* intermetallic Ti4WIn3 in P4/mmm: HSE06 (remark: doubtful: it includes the strain energy of another functional's geometry) enthalpy of formation -0.16 eV/atom
* intermetallic Ta3VGa4 in Cm: PBEsol enthalpy of formation -0.20 eV/atom
* CoBiSe (cobalt bismuth selenide) in Pmn21: PBEsol enthalpy of formation -0.23 eV/atom
* ordered Sc0.25In0.5Al0.25N in C2/m: LDA (remark: doubtful: it includes the strain energy of another functional's geometry) enthalpy of formation -0.85 eV/atom